DFT results

- Ca2InGa2 in Cmmm, No. 65: r²SCAN nearest neighbours (Ga–Ga) 2.53 Å, nearest neighbours (In–Ga) 3.08 Å, nearest neighbours (Ca–Ga) 3.13 Å
- Na3U4O12 in R-3, No. 148: r2SCAN+U nearest neighbours (U–O) 2.08 Å, nearest neighbours (Na–O) 2.38 Å